Simulation summary

When MgCdSeS in P3m1, No. 156 is calculated with r²SCAN+SOC, the energy separation between the VBM and the split-off band is 0.18 eV, the VB spin splitting is 0.00 meV and the SOC-induced conduction-band spin splitting is 0.00 meV. When Ca₂PdIn₈ in P4/mmm, No. 123 is calculated with r²SCAN, the average partial charge on calcium by Bader partitioning is 1.29 e, the average partial charge on palladium by Bader partitioning is -0.90 e and the average partial charge on indium by Bader partitioning is -0.21 e. When Sr₂Pd₄AlSn₃ in P4̄m2, No. 115 is calculated with r²SCAN, the ρλ product along the least favorable axis is 24.2 ×10⁻¹⁶ Ω m². We ran r²SCAN+rVV10 on In₆SnCl₈ in R3̄, No. 148 and found that its calculated lowest direct bandgap is 2.47 eV and its calculated electronic band gap E_g with SOC included is 2.44 eV. When Sr₃Cu₄Sb₄ in Immm, No. 71 is calculated with r²SCAN, the principal component of the electric field gradient at the copper site is 1.39 ×10²¹ V/m², the EFG asymmetry parameter η at the Cu site is 0.88, the modulus of the copper nuclear quadrupole coupling e²Qq/h is 7.40 MHz and the max. NQR freq. (Cu) is 4.15 MHz. When Rb3Sr2TaO6 in C2/m is calculated with HSE, the calculated bandgap energy is 4.85 eV. When Mg₁₄ZnAl in Amm2, No. 38 is calculated with r²SCAN, the Zn 3d electron count per atom (filled states) is 10, the zinc 3d band centre (filled states only, Fermi level at zero) is -7.45 eV, the Al 3p electron count per atom (filled states) is 3.5 and the aluminum 3p band centre (filled states only, Fermi level at zero) is -2.75 eV. We ran r²SCAN on Gd₂Au in Pnma, No. 62 and found that its DOS at E_F with SOC is 0.74 per eV per atom. We ran r²SCAN on Cu₃TaSe₂S₂ in Cmm2, No. 35 and found that its ⟨V_Bader⟩(Cu) is 14.6 Å^3, its ⟨V_Bader⟩(Ta) is 13.6 Å^3, its ⟨V_Bader⟩(Se) is 30.9 Å^3 and its ⟨V_Bader⟩(S) is 27.3 Å^3. When LaSc2O4 in Fd-3m is calculated with r²SCAN, the EFG asymmetry parameter η at the O site is 0.00, the modulus of the oxygen nuclear quadrupole coupling e²Qq/h is 1.49 MHz and the max. NQR freq. (O) is 0.448 MHz. When CaAg(CO₃)₂ in C2/c, No. 15 is calculated with r²SCAN shifted to the HSE06 gap, the n(0) is 2.25, the high-frequency dielectric constant is 5.06, the refractive index at a wavelength of 589 nm is 2.68, the birefringence in the long-wavelength limit is 0.832, the refractive-index anisotropy at 589 nm is 2.343 and the photon energy hν at the 1 per micron onset of direct absorption is 1.50 eV. We ran r²SCAN+U on MnAsO4 in Cmmm and found that its first-order pressure coefficient of the electronic gap is -34.9 meV/GPa, its calculated volume deformation potential of the band gap a_V is 4.91 eV, its calculated derivative of the smallest direct gap with respect to ln V is 4.31 eV, its relative change in magnetic moment per unit volumetric strain, (dM/M)/(dV/V) is 0.18 and its inverse volume compressibility is 140 GPa. When C₈H₁₁N₄NaO₈ in P1̄, No. 2 is calculated with r²SCAN+rVV10, the elastic tensor component C11 is 33.0 GPa, the elastic tensor component C12 is 13.7 GPa, the elastic tensor component C13 is 14.2 GPa, the elastic tensor component C22 is 32.3 GPa, the elastic tensor component C23 is 24.4 GPa and the elastic tensor component C33 is 62.2 GPa. When Mo₂Zn₉Al₃ in P3̄m1, No. 164 is calculated with r²SCAN, the Mo 4d electron count per atom (filled states) is 6.2, the molybdenum 4d band centre (filled states only, Fermi level at zero) is -2.33 eV, the Zn 3d electron count per atom (filled states) is 10, the zinc 3d band centre (filled states only, Fermi level at zero) is -7.72 eV, the Al 3p electron count per atom (filled states) is 2.5 and the aluminum 3p band centre (filled states only, Fermi level at zero) is -4.13 eV. We ran r²SCAN on Mg₃Ag₄ in I4/mmm, No. 139 and found that its cell volume per atom is 18.2 A^3/atom. When Cs₃AsO₄ in Pnma, No. 62 is calculated with r²SCAN, the O 2p electron count per atom (filled states) is 5.1 and the oxygen 2p band centre (filled states only, valence band top at zero) is -1.38 eV. When Ti₂Bi in I4/mmm, No. 139 is calculated with r²SCAN, the Drude plasma energy ħΩ_p is 2.74 eV, the root-mean-square Fermi velocity is 3.03 ×10⁵ m/s, the interconnect figure of merit ρλ is 23.6 ×10⁻¹⁶ Ω m², the minimum plasma frequency is 2.48 eV, the largest intraband plasma frequency is 3.19 eV and the resistivity scaling figure of merit ρλ for the best axis is 18.0 ×10⁻¹⁶ Ω m². When FeTe₂O₅ in Pna2₁, No. 33 is calculated with r²SCAN+U, the electron effective mass m* is 1.30 m_0. We ran r²SCAN+rVV10 on Pb₁₅TiO₁₇ in Pmm2, No. 25 and found that its elastic tensor component C11 is 86.5 GPa, its elastic tensor component C12 is 74.2 GPa, its elastic tensor component C13 is 22.7 GPa, its elastic tensor component C22 is 88.0 GPa, its elastic tensor component C23 is 24.0 GPa and its elastic tensor component C33 is 29.9 GPa. When SrFe₂Ge₂ in C2/m, No. 12 is calculated with r²SCAN (remark: metallic, and in good metals electrons carry most of the heat), the Pugh's ratio B/G is 1.42, the P-wave velocity V_P is 4.63 km/s, the transverse elastic wave velocity v_t is 2.79 km/s, the average sound speed v_avg is 3.08 km/s, the Θ_D is 346 K and the minimum lattice thermal conductivity is 0.81 W m⁻¹ K⁻¹. We ran r²SCAN on Y₃Au₂Al₇ in R3̄m, No. 166 and found that its imaginary part of the interband dielectric function at 0.5 eV is 46, its imaginary part of the interband dielectric function at 0.75 eV is 24, its imaginary part of the interband dielectric function at 1 eV is 26, its imaginary part of the interband dielectric function at 1.25 eV is 31, its imaginary part of the interband dielectric function at 1.5 eV is 38 and its imaginary part of the interband dielectric function at 2 eV is 27. When Na2MnCl4 in Pbam is calculated with HSE, the calculated bandgap energy is 5.19 eV. When LiCdCoF₆ in C2/c, No. 15 is calculated with r²SCAN+U, the average partial charge on lithium by Bader partitioning is 0.92 e, the average partial charge on cadmium by Bader partitioning is 1.56 e, the average partial charge on cobalt by Bader partitioning is 2.00 e and the average partial charge on fluorine by Bader partitioning is -0.75 e. When MgSb₂Se₄ in C2/m, No. 12 is calculated with r²SCAN+rVV10, the electron effective mass m* is 0.27 m_0.